First-principles data

the reaction MoOCl4* → MoCl4* + O* on Mo(110) precovered with 10.7 H per nm², 1.12 nm² cell | optB88-vdW//rev-vdW-DF2 (remark: the same calculation in rev-vdW-DF2 missed its lab check on clean surfaces' barriers; the layer rearranges into a higher form than its reference, and a lower one may exist; no saddle, as the path falls straight to the products) | peak energy of the proposed reaction pathway with respect to the gaseous reactant -4.19 eV
SiO₂/Si(001) (model 2), Si atom (bonded to 1 O at 1.65 Å and 3 Si at 2.32 to 2.39 Å; 1.7 Å from the defect's centre; 1.2 Å into the Si from the interface) at an O vacancy with added H (charge 0; spin moment 1 μB; 1.1 Å into the Si from the interface) in a stack | HSE06 ΔSCF (remark: atoms' shifts narrowly missed their lab check; one small model of the interface; the mean of any spin-split line; the passivant doesn't stay bonded at the defect; the frozen core made Si's shifts 12% too large in test molecules) | Si 2p binding energy shift with respect to the same atom without the defect -0.82 eV
amorphous Si3N4 with 4.3 NH2 and 4.3 NH per nm², tricarbonyl(trimethylenemethane)ruthenium adsorbed on a full inhibitor layer of hexafluoroacetylacetone (enol) (bound by Hhfac + NH2* → C5HO2F6* + NH3; 1.7 per nm²), less one molecule per cell,, 1.16 nm² cell | optB88-vdW//r2SCAN+rVV10 (remark: not checked against measurements; one patch of a glass that a learned potential made; the slab has a lower form) | energy of molecular adsorption, with negative values meaning bound -0.94 eV
NH₂* → NH* + H* on the Si-terminated NiSi₂(111) surface | rev-vdW-DF2 | breaking N-H bond distance at the TS 1.57 Å | absolute value of the transition-state imaginary frequency, frozen slab 1216 cm-1 | net QTAIM charge on the adsorbate in the transition state -1.22 e | ZPE correction to E_a,fwd -0.16 eV
Al-doped HfO2/SiO2 on Si(001), O atom (bonded to 3 Hf at 2.01 to 2.16 Å; 4.6 Å into the amorphous HfO2 from the SiO2/HfO2 interface nearest the channel's upper face) in a stack | PBEsol ΔSCF on HSE06 geometries (remark: atoms' shifts narrowly missed their lab check; one small model of the interface; a final state kept from drawing electrons into an empty level; includes this model's interface dipole) | O 1s core-level shift relative to the mean binding energy inside the amorphous SiO₂ on the channel's top face -0.99 eV | ΔE_init(O 1s) relative to the mean binding energy inside the a-SiO₂ on the channel's upper face 0.41 eV | O 1s CLS, final-state part (ref. mean line inside a-SiO₂ on top channel face) -1.40 eV
random bcc Mo0.917Nb0.083 alloy | r2SCAN | average Bader charge of Mo -0.06 e | average Bader charge of Nb 0.66 e
the Σ7 (111) twist grain boundary in fcc Rh | r2SCAN (remark: this method missed its lab check) | γ_GB 0.679 J/m^2 | areal excess volume 0.10 Å
TiTaN2 (space group I41/amd), Li on Ta's site, an ordered alloy | RPBE on r2SCAN geometries (remark: not checked against measurements) | Li impurity formation energy, referenced to bulk Li and bulk Ta -1.29 eV